Simulation summary

r²SCAN gives diffusion of Si along the (112̄1)[11̄00] symmetric tilt GB in hcp Ru (remark: this method missed its lab check) a segregation energy from its most stable site in bulk Ru (negative if bound) of -0.75 eV.